Simulation summary

Ce2N2Cl5 [Cmmm, orthorhombic], under an applied pressure of 1 GPa; GGA-PBEsol; volume: 25 Å³/atom
W2Mo8AlNi [P-1]; N12; density of states within about 0.4 eV of the Fermi level: 0.866 states/eV per atom
Ta3Cr4 [I4/mmm, tetragonal], at the lattice parameters of Ta3Nb4; MACE-MPA-0 (machine-learned potential); bulk modulus: 17 GPa
Nb2SeS [Cm], +2% biaxial strain in the (001) plane; GGA-PBEsol; density of states within about 0.4 eV of the Fermi level: 0.663 states/eV per atom; energy relative to the unstrained cell: 12.61 meV/atom; mean in-plane stress, positive in tension: 6.337 GPa